* FeCo8(100) slab (space group #139): r²SCAN surface energy γ 2.69 J/m²
* LaNiGe3(101) slab (space group #107), no spin: r²SCAN surface energy γ 1.11 J/m²
* TiVN(011) slab (space group #31): r²SCAN surface energy γ 2.81 J/m²
* Mg3WN4 (space group Pmn21), (110) surface: r²SCAN surface energy γ 1.28 J/m²
* ZnMnSe2(01-18) slab (space group #160): r²SCAN surface energy γ 0.46 J/m²
* CaCu2Zn9(310) slab (space group #141): r²SCAN surface energy γ 1.19 J/m²
* ZnSnO2(20-1) slab (space group #12): r²SCAN surface energy γ 0.12 J/m²
* Nb3GaSi(110) slab (space group #65): r²SCAN surface energy γ 2.40 J/m²